DFT results

According to HISS, a vacancy of O next to a vacancy of Zr in HfZrO4 (Pc) (on the O site with 2 Hf + 2 Zr neighbours at a mean 2.19 Å, net spin 0 μB at charge +2 and 1 μB at charge +1, in a metastable form at charge +1) (remark: a lower electronic state was found; one vibration describes it poorly; such values missed their lab check) has a Huang Rhys factor (charge +2, from the geometry of charge +1) of 36, an effective phonon energy (charge +2, along the +2/+1 configuration coordinate) of 89 meV and an effective phonon energy (charge +1, along the +2/+1 configuration coordinate) of 33 meV.
According to DFT (r2SCAN), Lu_{Hf}–Lu_{Hf} in monoclinic hafnia (P2_1/c) (net spin 0 μB at charge 0 and 1 μB at charge -1, in a metastable form at charge -1) (remark: one charge is never the lowest (negative U); one vibration describes it poorly; from an extrapolated curve; such values missed their lab check) has a Huang Rhys factor (charge 0, from the geometry of charge -1) of 65.
According to HISS, the Sb_{Y} defect in C-type yttria (on the Y site with 6 O neighbours at a mean 2.28 Å, net spin 0 μB at charge 0 and 1 μB at charge -1, in a metastable form at charge 0) (remark: one charge is never the lowest (negative U); one vibration describes it poorly; from an extrapolated curve; such values missed their lab check) has a Huang Rhys factor (charge -1, from the geometry of charge 0) of 98.
At the HISS level, Hf_{Si}–F_{O} in quartz (silica) (P3_221) (net spin 1 μB at charge 0 and 0 μB at charge -1, in a metastable form at charge -1) (remark: it has rearranged away from the named sites; one charge is never the lowest (negative U); one vibration describes it poorly; such values missed their lab check) shows a Huang Rhys factor (charge 0, from the geometry of charge -1) of 65, an effective phonon energy (charge 0, along the 0/-1 configuration coordinate) of 26 meV, a Huang Rhys factor (charge -1, from the geometry of charge 0) of 70, an effective phonon energy (charge -1, along the 0/-1 configuration coordinate) of 27 meV, an emission width at 0 K (electron capture at charge 0) of 0.68 eV and an emission width at 0 K (hole capture at charge -1) of 0.63 eV.
According to hybrid DFT (HSE06), the P_{O} defect in monoclinic gallium(III) oxide (on the O site with 3 Ga neighbours at a mean 1.91 Å, net spin 0 μB at charge +1 and 1 μB at charge 0, in a metastable form at charge +1) (remark: a lower electronic state was found; one charge is never the lowest (negative U); one vibration describes it poorly; from an extrapolated curve; such values missed their lab check) has a Huang Rhys factor (charge 0, from the geometry of charge +1) of 49.
At the DFT (r2SCAN) level, Si on Al's site in α-Al2O3 (R-3c) (net spin 1 μB at charge -2 and 0 μB at charge -3) (remark: one vibration describes it poorly; one charge would lose its carrier to a band; from an extrapolated curve; such values missed their lab check) shows a Huang Rhys factor (charge -3, from the geometry of charge -2) of 33.
At the hybrid DFT (HSE06) level, As on Si's site next to Sb on Si's site in diamond cubic Si (Fd-3m) (net spin 1 μB at charge +1 and 0 μB at charge 0) (remark: it has rearranged away from the named sites; the pair isn't bound at some charges; one vibration describes it poorly; such values missed their lab check) shows a Huang Rhys factor (charge +1, from the geometry of charge 0) of 55, an effective phonon energy (charge +1, along the +1/0 configuration coordinate) of 13 meV and an effective phonon energy (charge 0, along the +1/0 configuration coordinate) of 13 meV.
According to DD-r²SCAN, H_{i}–O_{As} in zinc-blende gallium arsenide (F-43m) (net spin 0 μB at charge +2 and 1 μB at charge +1) (remark: one charge is never the lowest (negative U); one vibration describes it poorly; such values missed their lab check) has a Huang Rhys factor (charge +2, from the geometry of charge +1) of 22, an effective phonon energy (charge +2, along the +2/+1 configuration coordinate) of 24 meV, a Huang Rhys factor (charge +1, from the geometry of charge +2) of 22, an effective phonon energy (charge +1, along the +2/+1 configuration coordinate) of 26 meV and an emission width at 0 K (electron capture at charge +2) of 0.11 eV.